Simulation summary

We ran r2SCAN+rVV10 on NaCl-type AlN with 4.17% In and 4.17% Gd substitution on the cation sublattice (zero stress, one Al₄₄In₂Gd₂N₄₈ special quasirandom structure (SQS)) and found that its average QTAIM atomic charge of Al is 2.54 e, its average QTAIM atomic charge of Gd is 1.88 e, its average QTAIM atomic charge of In is 1.73 e and its average QTAIM atomic charge of N is -2.47 e.
When layered hexagonal (held flat) AlN with Li on 12.5% of the cation sites and V on 12.5% of the cation sites (stress-free, one quasi-random Al36Li6V6N48 cell) is calculated with r2SCAN+rVV10, the average QTAIM atomic charge of Al is 2.52 e, the average QTAIM atomic charge of V is 1.99 e, the average QTAIM atomic charge of Li is 0.87 e and the average QTAIM atomic charge of N is -2.25 e.
We ran r2SCAN+rVV10 on the antipolar Pbca phase of HfO₂ with Al and W substituted on 6.25% and 3.12% of the cation sites, respectively (zero stress, one Hf₂₉Al₂WO₆₄ special quasirandom structure (SQS)) and found that its average QTAIM atomic charge of Al is 2.60 e, its average QTAIM atomic charge of Hf is 2.73 e, its average QTAIM atomic charge of W is 3.14 e and its average QTAIM atomic charge of O is -1.37 e.
We ran r2SCAN+rVV10 on layered hexagonal (held flat) AlN with Be on 4.17% of the cation sites and Ti on 4.17% of the cation sites (stress-free, one quasi-random Al44Be2Ti2N48 cell) and found that its average QTAIM atomic charge of Al is 2.53 e, its average QTAIM atomic charge of Be is 1.75 e, its average QTAIM atomic charge of Ti is 2.07 e and its average QTAIM atomic charge of N is -2.48 e.
We ran r2SCAN+rVV10 on rock salt AlN with Be on 8.33% of the cation sites and Ti on 8.33% of the cation sites (stress-free, one quasi-random Al40Be4Ti4N48 cell) and found that its average QTAIM atomic charge of Al is 2.54 e, its average QTAIM atomic charge of Ti is 2.11 e, its average QTAIM atomic charge of Be is 1.75 e and its average QTAIM atomic charge of N is -2.44 e.
When h-BN-like Al₀.₆₇Sc₀.₃₃N with 16.7% Y substitution on the cation sublattice, layers constrained to be planar (epitaxial constraint: wurtzite-phase (0001), biaxial strain +3%, single quasirandom configuration, Al₂₄Sc₁₆Y₈N₄₈) is calculated with r2SCAN+rVV10, the average QTAIM atomic charge of Al is 2.49 e, the average QTAIM atomic charge of Sc is 1.88 e, the average QTAIM atomic charge of Y is 1.95 e and the average QTAIM atomic charge of N is -2.20 e.
We ran r2SCAN+rVV10 on zinc blende AlN with Li on 8.33% of the cation sites and Ta on 8.33% of the cation sites (stress-free, one quasi-random Al40Li4Ta4N48 cell) and found that its average QTAIM atomic charge of Al is 2.49 e, its average QTAIM atomic charge of Ta is 2.47 e, its average QTAIM atomic charge of Li is 0.87 e and its average QTAIM atomic charge of N is -2.35 e.
We ran r2SCAN+rVV10 on Mg+Sn co-substituted AlN in the zinc blende structure (cation site fractions: Mg 16.7%, Sn 16.7%) (zero stress, one Al₃₂Mg₈Sn₈N₄₈ special quasirandom structure (SQS)) and found that its average QTAIM atomic charge of Al is 2.49 e, its average QTAIM atomic charge of Sn is 1.98 e, its average QTAIM atomic charge of Mg is 1.69 e and its average QTAIM atomic charge of N is -2.27 e.
When NaCl-type Al₀.₆₇Sc₀.₃₃N with 8.33% Ca and 8.33% Hf substitution on the cation sublattice (zero stress, one Al₂₄Sc₁₆Hf₄Ca₄N₄₈ special quasirandom structure (SQS)) is calculated with r2SCAN+rVV10, the average QTAIM atomic charge of Al is 2.51 e, the average QTAIM atomic charge of Sc is 1.89 e, the average QTAIM atomic charge of Ca is 1.38 e, the average QTAIM atomic charge of Hf is 2.38 e and the average QTAIM atomic charge of N is -2.20 e.
When Zn+Hf co-substituted Al₀.₆₇Sc₀.₃₃N in the zinc blende structure (cation site fractions: Zn 8.33%, Hf 8.33%) (zero stress, one Al₂₄Sc₁₆Hf₄Zn₄N₄₈ special quasirandom structure (SQS)) is calculated with r2SCAN+rVV10, the average QTAIM atomic charge of Al is 2.48 e, the average QTAIM atomic charge of Sc is 1.86 e, the average QTAIM atomic charge of Zn is 1.05 e, the average QTAIM atomic charge of Hf is 2.27 e and the average QTAIM atomic charge of N is -2.14 e.
We ran r2SCAN+rVV10 on Mg+W co-substituted AlN in the zinc blende structure (cation site fractions: Mg 25%, W 8.33%) (zero stress, one Al₃₂Mg₁₂W₄N₄₈ special quasirandom structure (SQS)) and found that its average QTAIM atomic charge of Al is 2.49 e, its average QTAIM atomic charge of Mg is 1.69 e, its average QTAIM atomic charge of W is 2.48 e and its average QTAIM atomic charge of N is -2.29 e.
When non-polar orthorhombic (Pbcn) Hf0.5Zr0.5O2 with Al on 6.25% of the cation sites and H on 3.12% of the anion sites (stress-free, one quasi-random Hf15Zr15Al2O62H2 cell) is calculated with r2SCAN+rVV10, the average QTAIM atomic charge of Al is 2.58 e, the average QTAIM atomic charge of Hf is 2.73 e, the average QTAIM atomic charge of Zr is 2.70 e, the average QTAIM atomic charge of O is -1.37 e and the average QTAIM atomic charge of H is -0.67 e.